DFT results

- SbNbC2, 2D sheet, uniaxial strain εyy = +2.4%, y in-plane and ⊥ shortest lattice vector: PBE+SOC average electron effective mass 0.27 mₑ
- rock-salt RbBr in Fm-3m: DFT-LDA average electron effective mass 0.37 mₑ
- FeAsS in P21/c, +6.75% shear strain between [100] and [010]: rSCAN average electron effective mass 2.95 mₑ
- aluminum hydride in R-3c, no. 167, +2% uniaxial deformation along [0001], cell otherwise fixed: GGA-PBE average electron effective mass 0.30 mₑ
- c-hafnium oxide: AM05 (remark: doubtful) average electron effective mass 0.84 mₑ
- rhombohedral double perovskite TaBiBa2O6: GGA-PBEsol average electron effective mass 0.47 mₑ
- MgCdSnGeO6 in R3: optB88-vdW average electron effective mass 0.24 mₑ
- ordered In0.4Al0.6As in R3m, no. 160, biaxially strained by +1% in the (0001) plane: DFT-LDA average electron effective mass 0.05 mₑ